formula & system & theory & remark & ¹⁷O quadrupolar coupling constant C_Q [MHz] & electric field gradient asymmetry parameter \\
\hline
InGaZnO4 in a low-density amorphous state at 4.75 g/cm³ & O atom (bonded to 1 In, 1 Ga and 1 Zn; 3.42 Å from the defect) at an O vacancy (charge 0; the missing O was bonded to 1 In and 1 Ga; nearest metals In at 1.6 Å, Ga at 1.6 Å, In at 3.2 Å, Zn at 3.6 Å and Ga at 3.8 Å) & DFT (r2SCAN) & such values missed their lab check; a learned potential made the glass & 4.42 & 0.83 \\